Compound, Case, Theory, Remark, Result
gas-phase protolysis Mo((CH3)3CN)2(N(CH3)2)2 + H2O2 → Mo((CH3)3CN)2(N(CH3)2)(OOH) + HN(CH3)2, -, transition-state theory with Eckart tunneling on r²SCAN-D4//ωB97X-D3(BJ), "the same calculation in ωB97M-V missed its lab check on rates; overstated, as the saddle lies below the reactants", log10 of the high-pressure-limit rate constant (cm³ molecule⁻¹ s⁻¹) at 100 °C -14.3; log10 of the high-pressure-limit rate constant (cm³ molecule⁻¹ s⁻¹) at 200 °C -14.7; log10 of the high-pressure-limit rate constant (cm³ molecule⁻¹ s⁻¹) at 300 °C -14.9; log10 of the high-pressure-limit rate constant (cm³ molecule⁻¹ s⁻¹) at 400 °C -15.0
α-quartz GeO2, "complex formed by a N-for-O substitution and a N-for-O substitution, charge 0, atom: O with 2 Ge at 1.77 Å, 2.4 Å from the defect", r²SCAN ΔSCF, such values missed their lab check, O 1s core-level shift (CLS) referenced to the ideal bulk crystal 0.15 eV; initial-state term of ΔEB(O 1s) (defective minus perfect crystal) 0.27 eV; ΔEB(O 1s) due to final-state effects (vs. the pristine host) -0.12 eV
reaction ScCp2Cl* → Sc(cyclo[CCHCHCHCH])CpCl* + H* on Al/Sc-terminated Al3Sc(111) precovered with 15.3 Al per nm², 2.03 nm² cell, rev-vdW-DF2, the surface itself rearranges, "d(C–H) at the transition state for the bond being cleaved 1.52 angstrom; magnitude of the imaginary vibrational wavenumber at the saddle point, slab kept rigid 1239 1/cm; q_ads(TS), net Bader charge -1.18 e; zero-point energy contribution to the forward activation barrier -0.21 eV"
InAs, "H-for-As substitution, neutral, H relaxed off the site, like an interstitial beside a vacancy", PBEsol (partly with r²SCAN force constants) + T-matrix, "not checked against measurements; from a small supercell, whose images affect the defect strongly; the host's gap nearly or wholly closes in this functional; rough, as a distortion around the defect is nearly unstable", "minimum resonant phonon-scattering frequency, sharp or broad, from the phase shifts δ(ω) 1.1 THz"
c-In2O3, "complex formed by a Zn-for-In substitution and an In vacancy, on the In site with 6 O neighbours at a mean 2.18 Å and the In site with 6 O neighbours at a mean 2.19 Å, net spin 0 μB at charge -2 and 1 μB at charge -3, in a metastable form at charge -2", HISS, one charge is never the lowest (negative U); a lower electronic state was found; the pair isn't bound at some charges; from an extrapolated curve; such values missed their lab check, "reorganization energy in charge state -3, from the optimized geometry of charge state -2 4.78 eV"
gas-phase dissociation S(NHMe)(NEtMe) → S(NEtMe) + NHMe, -, CCSD(T)//ωB97X-D3(BJ), not checked against measurements, bond dissociation energy D_0 2.26 eV
hydroxylated (010) face of beta-Ga2O3 bearing 5.8 terminal and 5.8 bridging OH groups per square nanometer, "surface Ga atom (bonded to 4 O, and to 2 O of the adsorbate; 1.9 Å below the adsorbate-free surface's top heavy atom) beside the adsorbed product of the step OH* + HCOOH → O2CH* + H2O, coverage 0.73 per nm²", r²SCAN on r²SCAN+rVV10 geometries, the product may have lower forms, "initial-state Bader charge of Ga (no core hole) 1.98 e; Bader charge on Ga in the core-hole state, including the charge of the hole 2.38 e"
clean Ti(0001) surface, "C atom (in C4H10NSi; bonded to 3 H and N; one of 2 alike) of reacted SiMe2(NMe2)2 (split into C4H10NSi (on Ti), 2 × H (on Ti) and C2H6N (on Ti)), coverage 0.84 per nm²", r²SCAN ΔSCF on r²SCAN+rVV10 geometries, "its lab check passed, but had no case like this; other products may be lower; the hole is probably overscreened in this small cell; a charge-transfer final state, so the main line may lie higher", "EB(C 1s) (EF = 0, calibrated to one experimental line) 286.09 eV"